- HfTiN [Cmmm, No. 65], spin-orbit: if heavy: the Boltzmann equation for a metal (on r2SCAN's electron-phonon coupling, with PBEsol's spin-orbit correction) phonon-limited electrical resistivity at 300 K (r2SCAN, including any spin-orbit correction) 31.57 μΩ-cm, electrical resistivity due to phonon scattering at 300 K in the direction of highest conductivity (r²SCAN plus any spin-orbit coupling correction) 17.22 μΩ-cm, r2SCAN electrical resistivity anisotropy ratio (max/min, including any SOC correction) 3.18, conduction-electron mean free path at 300 K calculated with r2SCAN plus any correction for spin-orbit interaction 5.1 nm, Drude transport lifetime τ_tr at T = 300 K 11.2 fs, r2SCAN square-wire resistivity ρ (w = 8 nm, T = 300 K, any SOC correction included) 22.8 μΩ-cm
- ScTiB4 [Pmmm, No. 47], spin-orbit: if heavy: phonons alone in r2SCAN, at 300 K phonon-limited electrical resistivity at 300 K (r2SCAN, including any spin-orbit correction) 8.64 μΩ-cm, conduction-electron mean free path at 300 K calculated with r2SCAN plus any correction for spin-orbit interaction 16.7 nm
- Ta3Mo4Re [P4/mmm], spin-orbit: if heavy: the Boltzmann equation for a metal (on r2SCAN's electron-phonon coupling, with PBEsol's spin-orbit correction) phonon-limited electrical resistivity at 300 K (r2SCAN, including any spin-orbit correction) 5.64 μΩ-cm, electrical resistivity due to phonon scattering at 300 K in the direction of highest conductivity (r²SCAN plus any spin-orbit coupling correction) 4.91 μΩ-cm, r2SCAN electrical resistivity anisotropy ratio (max/min, including any SOC correction) 1.64, electron mean free path at 300 K 23.7 nm, electron Drude lifetime τ_D at T = 300 K from r2SCAN, with spin–orbit correction if any 26.5 fs, r2SCAN square-wire resistivity ρ (w = 8 nm, T = 300 K, any SOC correction included) 19.2 μΩ-cm
- CaIn2Te3 [P-3m1, No. 164], spin-orbit: if heavy: the Boltzmann equation for a metal (on r2SCAN's electron-phonon coupling, with PBEsol's spin-orbit correction) phonon-limited electrical resistivity at 300 K (r2SCAN, including any spin-orbit correction) 199.86 μΩ-cm, e-ph-limited resistivity at 300 K, minimised over current direction 136.19 μΩ-cm, resistivity anisotropy ρ_max/ρ_min 22.57, conduction-electron mean free path at 300 K calculated with r2SCAN plus any correction for spin-orbit interaction 3.6 nm, electron Drude lifetime τ_D at T = 300 K from r2SCAN, with spin–orbit correction if any 5.4 fs, r2SCAN square-wire resistivity ρ (w = 8 nm, T = 300 K, any SOC correction included) 169.5 μΩ-cm
- Y4BS3 [I4/mmm, No. 139], spin-orbit: if heavy: phonons alone in r2SCAN, at 300 K phonon-limited electrical resistivity at 300 K (r2SCAN, including any spin-orbit correction) 26.13 μΩ-cm, conduction-electron mean free path at 300 K calculated with r2SCAN plus any correction for spin-orbit interaction 10.8 nm
- Sc2PbC [R-3m, No. 166], spin-orbit: if heavy: the Boltzmann equation for a metal (on r2SCAN's electron-phonon coupling, with PBEsol's spin-orbit correction) phonon-limited electrical resistivity at 300 K (r2SCAN, including any spin-orbit correction) 26.17 μΩ-cm, electrical resistivity due to phonon scattering at 300 K in the direction of highest conductivity (r²SCAN plus any spin-orbit coupling correction) 18.79 μΩ-cm, r2SCAN electrical resistivity anisotropy ratio (max/min, including any SOC correction) 6.50, conduction-electron mean free path at 300 K calculated with r2SCAN plus any correction for spin-orbit interaction 7.2 nm, electron Drude lifetime τ_D at T = 300 K from r2SCAN, with spin–orbit correction if any 9.4 fs, r2SCAN square-wire resistivity ρ (w = 8 nm, T = 300 K, any SOC correction included) 29.5 μΩ-cm
- Zr2BeSi2As2 [P-4m2, No. 115], spin-orbit: if heavy: phonons alone in r2SCAN, at 300 K phonon-limited electrical resistivity at 300 K (r2SCAN, including any spin-orbit correction) 20.95 μΩ-cm, conduction-electron mean free path at 300 K calculated with r2SCAN plus any correction for spin-orbit interaction 26.8 nm
- PtCu7 [Fm-3m, No. 225], spin-orbit: if heavy: the Boltzmann equation for a metal (on r2SCAN's electron-phonon coupling, with PBEsol's spin-orbit correction) phonon-limited electrical resistivity at 300 K (r2SCAN, including any spin-orbit correction) 3.59 μΩ-cm, electrical resistivity due to phonon scattering at 300 K in the direction of highest conductivity (r²SCAN plus any spin-orbit coupling correction) 3.59 μΩ-cm, r2SCAN electrical resistivity anisotropy ratio (max/min, including any SOC correction) 1.00, conduction-electron mean free path at 300 K calculated with r2SCAN plus any correction for spin-orbit interaction 34.9 nm, Drude transport lifetime τ_tr at T = 300 K 40.0 fs, r2SCAN square-wire resistivity ρ (w = 8 nm, T = 300 K, any SOC correction included) 18.4 μΩ-cm
- Hf2PbC [P63/mmc], spin-orbit: if heavy: the Boltzmann equation for a metal (on r2SCAN's electron-phonon coupling, with PBEsol's spin-orbit correction) phonon-limited electrical resistivity at 300 K (r2SCAN, including any spin-orbit correction) 19.48 μΩ-cm, electrical resistivity due to phonon scattering at 300 K in the direction of highest conductivity (r²SCAN plus any spin-orbit coupling correction) 13.89 μΩ-cm, r2SCAN electrical resistivity anisotropy ratio (max/min, including any SOC correction) 7.14, conduction-electron mean free path at 300 K calculated with r2SCAN plus any correction for spin-orbit interaction 7.6 nm, Drude transport lifetime τ_tr at T = 300 K 10.2 fs, r2SCAN square-wire resistivity ρ (w = 8 nm, T = 300 K, any SOC correction included) 22.6 μΩ-cm
- LiLaZn12 [Fm-3c], spin-orbit: if heavy: phonons alone in r2SCAN, at 300 K phonon-limited electrical resistivity at 300 K (r2SCAN, including any spin-orbit correction) 21.77 μΩ-cm, conduction-electron mean free path at 300 K calculated with r2SCAN plus any correction for spin-orbit interaction 17.9 nm
- ScTi2B2N2 [R-3m, No. 166], spin-orbit: if heavy: phonons alone in r2SCAN, at 300 K phonon-limited electrical resistivity at 300 K (r2SCAN, including any spin-orbit correction) 12.89 μΩ-cm, conduction-electron mean free path at 300 K calculated with r2SCAN plus any correction for spin-orbit interaction 12.7 nm
- YBiTe [P4/nmm, No. 129], spin-orbit: if heavy: the Boltzmann equation for a metal (on r2SCAN's electron-phonon coupling, with PBEsol's spin-orbit correction) phonon-limited electrical resistivity at 300 K (r2SCAN, including any spin-orbit correction) 42.76 μΩ-cm, e-ph-limited resistivity at 300 K, minimised over current direction 29.16 μΩ-cm, resistivity anisotropy ρ_max/ρ_min 21.76, conduction-electron mean free path at 300 K calculated with r2SCAN plus any correction for spin-orbit interaction 15.3 nm, electron Drude lifetime τ_D at T = 300 K from r2SCAN, with spin–orbit correction if any 17.0 fs, r2SCAN square-wire resistivity ρ (w = 8 nm, T = 300 K, any SOC correction included) 95.8 μΩ-cm
- ScCoB2 [Pnma], spin-orbit: if heavy: phonons alone in r2SCAN, at 300 K phonon-limited electrical resistivity at 300 K (r2SCAN, including any spin-orbit correction) 56.22 μΩ-cm, conduction-electron mean free path at 300 K calculated with r2SCAN plus any correction for spin-orbit interaction 7.8 nm
- ZrGeSb [P4/nmm, No. 129], spin-orbit: if heavy: the Boltzmann equation for a metal (on r2SCAN's electron-phonon coupling, with PBEsol's spin-orbit correction) phonon-limited electrical resistivity at 300 K (r2SCAN, including any spin-orbit correction) 24.75 μΩ-cm, e-ph-limited resistivity at 300 K, minimised over current direction 18.43 μΩ-cm, resistivity anisotropy ρ_max/ρ_min 4.27, conduction-electron mean free path at 300 K calculated with r2SCAN plus any correction for spin-orbit interaction 8.3 nm, electron Drude lifetime τ_D at T = 300 K from r2SCAN, with spin–orbit correction if any 10.6 fs, r2SCAN square-wire resistivity ρ (w = 8 nm, T = 300 K, any SOC correction included) 39.0 μΩ-cm
- TaPt2 [Cmcm, No. 63], spin-orbit: if heavy: the Boltzmann equation for a metal (on r2SCAN's electron-phonon coupling, with PBEsol's spin-orbit correction) phonon-limited electrical resistivity at 300 K (r2SCAN, including any spin-orbit correction) 27.09 μΩ-cm, electrical resistivity due to phonon scattering at 300 K in the direction of highest conductivity (r²SCAN plus any spin-orbit coupling correction) 22.91 μΩ-cm, r2SCAN electrical resistivity anisotropy ratio (max/min, including any SOC correction) 1.60, conduction-electron mean free path at 300 K calculated with r2SCAN plus any correction for spin-orbit interaction 7.1 nm, Drude transport lifetime τ_tr at T = 300 K 10.8 fs, r2SCAN square-wire resistivity ρ (w = 8 nm, T = 300 K, any SOC correction included) 43.1 μΩ-cm
- Li5B4 [P-3m1, No. 164], spin-orbit: if heavy: phonons alone in r2SCAN, at 300 K phonon-limited electrical resistivity at 300 K (r2SCAN, including any spin-orbit correction) 13.67 μΩ-cm, conduction-electron mean free path at 300 K calculated with r2SCAN plus any correction for spin-orbit interaction 13.1 nm
- Sc3Zr2N5 [C2/m], spin-orbit: if heavy: phonons alone in r2SCAN, at 300 K phonon-limited electrical resistivity at 300 K (r2SCAN, including any spin-orbit correction) 12.31 μΩ-cm, conduction-electron mean free path at 300 K calculated with r2SCAN plus any correction for spin-orbit interaction 10.7 nm
- CaGaN [P4/nmm, No. 129], spin-orbit: if heavy: phonons alone in r2SCAN, at 300 K phonon-limited electrical resistivity at 300 K (r2SCAN, including any spin-orbit correction) 14.09 μΩ-cm, conduction-electron mean free path at 300 K calculated with r2SCAN plus any correction for spin-orbit interaction 17.8 nm
- LiMgAg6 [Fm-3m, No. 225], spin-orbit: if heavy: phonons alone in r2SCAN, at 300 K phonon-limited electrical resistivity at 300 K (r2SCAN, including any spin-orbit correction) 3.41 μΩ-cm, conduction-electron mean free path at 300 K calculated with r2SCAN plus any correction for spin-orbit interaction 28.0 nm
- Hf2ZrB4N [R-3m, No. 166], spin-orbit: if heavy: the Boltzmann equation for a metal (on r2SCAN's electron-phonon coupling, with PBEsol's spin-orbit correction) phonon-limited electrical resistivity at 300 K (r2SCAN, including any spin-orbit correction) 12.59 μΩ-cm, e-ph-limited resistivity at 300 K, minimised over current direction 12.55 μΩ-cm, resistivity anisotropy ρ_max/ρ_min 1.01, conduction-electron mean free path at 300 K calculated with r2SCAN plus any correction for spin-orbit interaction 13.5 nm, electron Drude lifetime τ_D at T = 300 K from r2SCAN, with spin–orbit correction if any 15.4 fs, r2SCAN square-wire resistivity ρ (w = 8 nm, T = 300 K, any SOC correction included) 32.2 μΩ-cm
- NbMo7AsSe [P4mm, No. 99], spin-orbit: if heavy: phonons alone in r2SCAN, at 300 K phonon-limited electrical resistivity at 300 K (r2SCAN, including any spin-orbit correction) 41.64 μΩ-cm, conduction-electron mean free path at 300 K calculated with r2SCAN plus any correction for spin-orbit interaction 4.7 nm
- HfAlB4 [P6/mmm], spin-orbit: if heavy: the Boltzmann equation for a metal (on r2SCAN's electron-phonon coupling, with PBEsol's spin-orbit correction) phonon-limited electrical resistivity at 300 K (r2SCAN, including any spin-orbit correction) 11.13 μΩ-cm, e-ph-limited resistivity at 300 K, minimised over current direction 11.01 μΩ-cm, resistivity anisotropy ρ_max/ρ_min 1.03, conduction-electron mean free path at 300 K calculated with r2SCAN plus any correction for spin-orbit interaction 12.3 nm, electron Drude lifetime τ_D at T = 300 K from r2SCAN, with spin–orbit correction if any 13.6 fs, r2SCAN square-wire resistivity ρ (w = 8 nm, T = 300 K, any SOC correction included) 25.9 μΩ-cm
- NiGe [P63/mmc, No. 194], spin-orbit: if heavy: phonons alone in r2SCAN, at 300 K phonon-limited electrical resistivity at 300 K (r2SCAN, including any spin-orbit correction) 16.66 μΩ-cm, conduction-electron mean free path at 300 K calculated with r2SCAN plus any correction for spin-orbit interaction 5.3 nm
- NiPdP4 [P2/m, No. 10], spin-orbit: if heavy: phonons alone in r2SCAN, at 300 K phonon-limited electrical resistivity at 300 K (r2SCAN, including any spin-orbit correction) 18.55 μΩ-cm, conduction-electron mean free path at 300 K calculated with r2SCAN plus any correction for spin-orbit interaction 23.8 nm
- CaScC [R3m, No. 160], spin-orbit: if heavy: phonons alone in r2SCAN, at 300 K phonon-limited electrical resistivity at 300 K (r2SCAN, including any spin-orbit correction) 26.30 μΩ-cm, conduction-electron mean free path at 300 K calculated with r2SCAN plus any correction for spin-orbit interaction 11.8 nm
- YB2C2 [P4/mbm, No. 127], spin-orbit: if heavy: phonons alone in r2SCAN, at 300 K phonon-limited electrical resistivity at 300 K (r2SCAN, including any spin-orbit correction) 16.88 μΩ-cm, conduction-electron mean free path at 300 K calculated with r2SCAN plus any correction for spin-orbit interaction 9.9 nm
- Ta5Mo4B2 [Cmmm, No. 65], spin-orbit: if heavy: the Boltzmann equation for a metal (on r2SCAN's electron-phonon coupling, with PBEsol's spin-orbit correction) phonon-limited electrical resistivity at 300 K (r2SCAN, including any spin-orbit correction) 9.75 μΩ-cm, e-ph-limited resistivity at 300 K, minimised over current direction 7.24 μΩ-cm, resistivity anisotropy ρ_max/ρ_min 3.50, conduction-electron mean free path at 300 K calculated with r2SCAN plus any correction for spin-orbit interaction 13.9 nm, electron Drude lifetime τ_D at T = 300 K from r2SCAN, with spin–orbit correction if any 17.5 fs, r2SCAN square-wire resistivity ρ (w = 8 nm, T = 300 K, any SOC correction included) 17.5 μΩ-cm
- Zr2CN [P63/mmc, No. 194], spin-orbit: if heavy: phonons alone in r2SCAN, at 300 K phonon-limited electrical resistivity at 300 K (r2SCAN, including any spin-orbit correction) 23.95 μΩ-cm, conduction-electron mean free path at 300 K calculated with r2SCAN plus any correction for spin-orbit interaction 12.4 nm
- LiZr3N4 [Pm-3m, No. 221], spin-orbit: if heavy: phonons alone in r2SCAN, at 300 K phonon-limited electrical resistivity at 300 K (r2SCAN, including any spin-orbit correction) 20.80 μΩ-cm, conduction-electron mean free path at 300 K calculated with r2SCAN plus any correction for spin-orbit interaction 9.0 nm
- ScSiSe [P4/nmm, No. 129], spin-orbit: if heavy: phonons alone in r2SCAN, at 300 K phonon-limited electrical resistivity at 300 K (r2SCAN, including any spin-orbit correction) 23.62 μΩ-cm, conduction-electron mean free path at 300 K calculated with r2SCAN plus any correction for spin-orbit interaction 7.1 nm
- ScSbTe [P4/nmm, No. 129], spin-orbit: if heavy: the Boltzmann equation for a metal (on r2SCAN's electron-phonon coupling, with PBEsol's spin-orbit correction) phonon-limited electrical resistivity at 300 K (r2SCAN, including any spin-orbit correction) 27.71 μΩ-cm, e-ph-limited resistivity at 300 K, minimised over current direction 19.18 μΩ-cm, resistivity anisotropy ρ_max/ρ_min 13.04, conduction-electron mean free path at 300 K calculated with r2SCAN plus any correction for spin-orbit interaction 11.9 nm, electron Drude lifetime τ_D at T = 300 K from r2SCAN, with spin–orbit correction if any 12.7 fs, r2SCAN square-wire resistivity ρ (w = 8 nm, T = 300 K, any SOC correction included) 54.1 μΩ-cm
- MgAlB4 [P6/mmm, No. 191], spin-orbit: if heavy: phonons alone in r2SCAN, at 300 K phonon-limited electrical resistivity at 300 K (r2SCAN, including any spin-orbit correction) 3.75 μΩ-cm, conduction-electron mean free path at 300 K calculated with r2SCAN plus any correction for spin-orbit interaction 45.4 nm